Simulation summary

PBEsol predicts that As_Bi (q = 0) in Rh2AsBi (P2_1/c) (32-atom cell, chemical potentials of the pure elements) has an energy of formation of -0.05 eV. r2SCAN gives a neutral Cu vacancy in Au5Cu (P-62m) (36-atom cell, Cu-rich) an energy of formation of 0.48 eV. HSE06+D3(BJ) predicts that V_S (q = 0) (site 4 of 7) in Mo4S7Te (Cm) (24-atom cell, chemical potentials of the pure elements) (remark: doubtful: it includes the strain energy of another functional's geometry) has an energy of formation of 3.78 eV. PET-OMAD-S (machine-learned potential) predicts that Cu_Si (q = 0) in Ag2CuSiS4 (I-4) (32-atom cell, chemical potentials of the pure elements) has an energy of formation of 2.41 eV. r2SCAN predicts that V_Mg (q = 0) in MgLaSn intermetallic (P6_3/mmc) (36-atom cell, chemical potentials of the pure elements) has an energy of formation of 0.36 eV. LDA predicts that V_Sr (q = 0) (next to 12 Al and 4 Sr) in Sr3CaAl8 intermetallic (P3m1) (36-atom cell, chemical potentials of the pure elements) (remark: doubtful: it includes the strain energy of another functional's geometry) has an energy of formation of 2.29 eV. PET-OMat-S (machine-learned potential) gives V_In (q = 0) in Zr6AgIn intermetallic (Pm-3) (32-atom cell, chemical potentials of the pure elements) an energy of formation of 3.34 eV. r2SCAN gives V_B (q = 0) (next to 2 N) in B3NPAs (Cm) (24-atom cell, chemical potentials of the pure elements) an energy of formation of 1.83 eV. HSE06 gives v_Ta (q = 0) (site 1 of 2) in hafnium tantalum vanadium carbide HfTa2VC3 (R3m) (28-atom cell, chemical potentials of the pure elements) (remark: doubtful: it includes the strain energy of another functional's geometry) an energy of formation of 4.34 eV. r2SCAN gives V_Ni (q = 0) in CrNi3 intermetallic (P6_3/mmc) (supercell size: 24 atoms, chemical potential limit: Ni-rich) an energy of formation of 1.51 eV. r2SCAN gives Al_La (q = 0) in La2Cu4AlSn3 intermetallic (P-4m2) (30-atom cell, chemical potentials of the pure elements) an energy of formation of 4.02 eV. rMS-RPBEl gives V_Y (q = 0) (3-fold site) in yttrium selenide Y3Se2 (R-3m) (supercell size: 35 atoms, chemical potential limit: Y-rich) (remark: doubtful: it includes the strain energy of another functional's geometry) an energy of formation of 1.92 eV. r2SCAN gives V_Hf (q = 0) in Hf2Cr3Ir intermetallic (P6_3/mmc) (36-atom cell, chemical potentials of the pure elements) an energy of formation of 4.29 eV. r2SCAN+D3(BJ) gives V_Al (q = 0) (next to 5 Al, 4 Cu and 2 Ir) in Ir2Cu3Al5 intermetallic (C2/m) (30-atom cell, chemical potentials of the pure elements) an energy of formation of 2.83 eV. r2SCAN predicts that H_i (q = 0) in barium copper zinc oxide Ba2CuZnO4 (P4/mmm) (32-atom cell, chemical potentials of the pure elements) has an energy of formation of 0.50 eV. LDA gives a neutral C interstitial in Ni2Cu3Al3 (P-62m) (24-atom cell, from the pure elements) (remark: doubtful: it includes the strain energy of another functional's geometry) an energy of formation of 1.99 eV.